DFT results

## Ge grain boundary diffusion along the Σ9 (221)[1-10] symmetric tilt boundary in fcc Au
RPBE results
remark: the same calculation in r2SCAN missed its lab check
E_seg relative to the most stable bulk Au site (negative = bound): -0.24 eV